Task: estimate the LDA result for Ga2Al3As3Sb2 in Imm2.
Answer: calculated energy gap 0.62 eV

Task: estimate the HSE06 result for a neutral Ga antisite on the Sb site in ordered GaAs₀.₇₅Sb₀.₂₅ in I4̄2m (32-atom supercell).
Answer: calculated largest gap near EF 0.625 eV and calculated E_LUMO − E_HOMO 0.000 eV
In experiments on GaAs0.75Sb0.25 (alloy, F-43m), the band gap is 1.08 eV (film, 300 K, photoemission).

Task: estimate the r²SCAN result for the Ti₄Mo(1 0 0) surface in P2₁/m (slab thickness = 8.9 Å).
Answer: surface formation energy 2.18 J/m^2

Q: What does r²SCAN give for the Fe₅Sn(101̄0) surface in P3̄m1 (slab thickness = 7.1 Å)?
A: The surface formation energy is 2.07 J/m^2.

Task: estimate the r²SCAN result for Fe incorporated on the Pt sublattice (10-fold site) in ZrPt₇Ge₂ in Fmmm (1 in every 21 substituted).
Answer: substitution energy E_sub 1.15 eV

Q: What does PET-OMAD-S (machine-learned potential) give for the BaMg₂Bi₂(1 0 1) surface in I4/mmm (slab thickness = 13.2 Å)?
A: The surface formation energy is 0.49 J/m^2.

Q: What does r2SCAN+SOC give for a neutral Se-site vacancy (next to 3 In and 1 Sn) in MgSnIn₄Se₈ in R3m (28-atom supercell) (remark: doubtful: the average over energy may be far from the value at the Fermi level itself, and can even change the other way)?
A: The density of states N(E) averaged over approximately EF ± 0.4 eV is 0.091 states/eV per atom.

Q: What does r²SCAN give for KNa₃Ag₂SbBi in Pm?
A: The V/N is 29.0 Å^3/atom.

Task: estimate the r²SCAN result for Mn incorporated on the Cd sublattice in stannite-type Cu₂CdGeTe₄ (1 in every 5 substituted).
Answer: net spin magnetic moment per cell 5 μB and highest spin magnetic moment among all atomic sites 4.478 μB

Task: estimate the GGA-PBEsol result for ordered In₀.₅Ga₀.₅Sb in R3m.
Answer: density of states N(E) averaged over approximately EF ± 0.4 eV 0.071 states/eV per atom

Q: What does GGA-PBEsol give for a neutral Pd antisite on the Se site (next to 3 Pd) in Pd₂SnTe₃Se₃ in Cm (27-atom supercell)?
A: The mean radial displacement of the defect's first coordination shell (positive outward) is -0.014 angstrom and the largest atomic shift in the host crystal is 0.364 angstrom.

Task: estimate the HSE06 result for a neutral Au-site vacancy (10-fold site) in Au₂Al in Cmc2₁ (36-atom supercell).
Answer: density of states N(E) averaged over approximately EF ± 0.4 eV 0.262 states/eV per atom

Q: What does PET-MAD-S 1.6 (machine-learned potential) give for the Zr₂AgIn(1 1 0) surface in P4/mmm (slab thickness = 8.8 Å)?
A: The surface formation energy is 1.47 J/m^2.

Task: estimate the mBEEF result for Pb incorporated on the In sublattice (site 3 of 4) in In₄NP₂As in P1 (1 in every 16 substituted) (remark: doubtful: it includes the strain energy of another functional's geometry).
Answer: substitution energy E_sub 0.91 eV

Task: estimate the r²SCAN result for Ta5Mo4Co in P4/mmm.
Answer: V/N 16.2 Å^3/atom

Q: What does PBEsol+D3 give for a neutral O-site vacancy in Al₂CO in P4̄m2 (32 atoms per supercell, pure elements as reference) (remark: doubtful: it includes the strain energy of another functional's geometry)?
A: The ΔEf is 6.20 eV.